Calculated properties

Cs2BaOs3O12 (R-3m) by DFT (r2SCAN) => E_f -1.55 eV per atom
Pt5ZnP (P4/mmm) by DFT (r2SCAN) => E_f -0.47 eV per atom
C16H19NO2S (P-1) by r2SCAN+rVV10 => E_f -0.16 eV per atom
Nb4W2Mo3 (P-3m1) by DFT (r2SCAN) => E_f -0.09 eV per atom